{"formula": "baddeleyite-type HfO2", "case": "lutetium-for-hafnium substitution next to a niobium-for-hafnium substitution, charge +1, spin 1/2, about C1 symmetry, nucleus: Hf with 7 O at 2.06 to 2.18 Å, 2.16 Å from the atom with the most spin", "xc": "DD-PBE0 on HSE06 geometries", "remark": "the isotropic part lacks core polarization", "Hf-177 isotropic HFCC [MHz]": -16.4, "¹⁷⁷Hf anisotropic hyperfine parameter b (A∥ = a + 2b) [MHz]": -0.69}
{"formula": "V_O in amorphous In-Ga-O (In:Ga = 3:1 at. ratio)", "case": "180-atom sample no. 2", "xc": "HISS", "remark": "a learned potential made the glass; not checked against measurements", "long-range Em from the lowest-energy site in the +2 charge state [eV]": 1.89}
{"formula": "vacant O site near the boundary between non-crystalline La2O3 and non-crystalline SiO2", "case": "1.2 Å into the amorphous SiO2 from interface 1, total charge 0, reaction: Si-Si + H2O → Si-OH + H-Si", "xc": "HSE06 + transition-state theory with a kT/h prefactor", "remark": "one path at one site in one model; a route with other bond changes is lower; the reactants have a lower arrangement; not checked against measurements", "log₁₀ of the forward reaction rate (s⁻¹) including zero-point energy at 125 °C": -6.6, "log₁₀ of the forward reaction rate (s⁻¹) including zero-point energy at 400 °C": 1.6}
{"formula": "α-cristobalite SiO2(101) terminated by 4.9 non-geminal single silanol groups per nm²", "case": "reaction O-GaEt2* + O3 → O-GaEt(CH2CH2-OOOH)* (oxidant's insertion; following O-H* + GaEt3 → O-GaEt2* + C2H6; the grafted Ga is bonded to one O and one OH of the surface), 1.63 nm² cell", "xc": "r2SCAN+rVV10", "Bader atomic charge Q(C) of the reacting atom in the transition-state structure [e]": -0.10, "Bader atomic charge Q(H) of the reacting atom in the transition-state structure [e]": 0.34}
{"formula": "normal Si–Si bond carrying 2 additional F atoms close to the interface of Si4O5N2 on Si(001)", "case": "0.1 Å into the amorphous Si4O5N2 from interface 2", "xc": "HSE06", "remark": "one site in one model; one charge is only metastable; this method missed its lab check", "(+2/0) charge transition level above the Si VBM [eV]": -0.50}
{"formula": "β-Si3N4(10-10) with 4.5 NH2 and 4.5 NH per nm²", "case": "etch step (*N)SiF3 + H2O(g) → *NH + SiF3(OH)(g) (H2O breaking the last Si-N back bond; once the site has reacted with 2 HF; the site also has a dative bond to *NH2), 1.32 nm² cell", "xc": "transition-state theory on HSE06-D3(BJ)//r2SCAN+rVV10 with a ωB97M-V cluster correction", "remark": "r2SCAN+rVV10 missed its lab check on barriers; a higher saddle may lie on the way", "log base 10 of the number of barrier crossings per second per open site from the gas at 25 °C and 1 Torr": -3.3, "log base 10 of the number of barrier crossings per second per open site from the gas at 250 °C and 1 Torr": -1.2, "log base 10 of the number of barrier crossings per second per open site from the gas at 600 °C and 1 Torr": -0.1, "log10(k/s⁻¹) for barrier crossing from the adsorbed state at 25 °C": -2.6, "log10(k/s⁻¹) for barrier crossing from the adsorbed state at 250 °C": 3.5, "log10(k/s⁻¹) for barrier crossing from the adsorbed state at 600 °C": 6.7}
{"formula": "amorphous gallium zinc oxide with an atomic Ga:Zn ratio of 1:5", "case": "Zn atom (bonded to 3 O and 1 H; to 4 O without the defect; 1.66 Å from the defect) at an O vacancy holding one H (charge -1; as H on metal; the missing O was bonded to 5 Zn; nearest metals Zn at 2.0 Å, Zn at 2.0 Å, Zn at 2.2 Å, Zn at 2.4 Å and Zn at 2.5 Å)", "xc": "HSE06 on r2SCAN geometries", "remark": "such values missed their lab check; a learned potential made the glass; it may ionize in a larger cell; metals trap two of the electrons, and in HSE06 such forms are almost never as stable as charge +1", "⁶⁷Zn C_Q [MHz]": 17.2}
{"formula": "plasma-free ALD of Rh on Rh(100) (step 1: Rh(C5H5)(CO)2, step 2: O2, step 3: H2)", "case": "doses: 10 Pa for 2 s then 100 Pa for 10 s then 100 Pa for 10 s, with 5 s purges", "xc": "a mean-field microkinetic model on r2SCAN+rVV10//rev-vdW-DF2 (worse than guessing on published processes)", "remark": "this model missed its lab check; the precursor already loosens a ligand as it lands; the model has no sink for the precursor's carbon, so any that stays limits growth; no sign that the precursor is stable; saturation is unsure, as dense layers rebuild the surface", "upper edge of the ALD window within the scanned range of 50 to 400 °C [°C]": 400}